Calculated properties

With HSE06, we obtain for a carbon–copper defect pair (C_{O}–Cu_{i}) in α-Al2O3 (R-3c, rhombohedral) (charge +1, spin 1, about C1 symmetry, nucleus: O with 4 Al at 1.85 to 2.15 Å and 1 Cu at 1.98 Å, 2.88 Å from the atom with the most spin) a smallest-magnitude principal value of the ¹⁷O hyperfine tensor of -12.5 MHz, an intermediate-magnitude principal value of the ¹⁷O hyperfine tensor of -12.6 MHz, a largest-magnitude principal value of the ¹⁷O hyperfine tensor of -32.1 MHz and a core spin-polarisation contribution to A_iso(¹⁷O) of 4.92 MHz.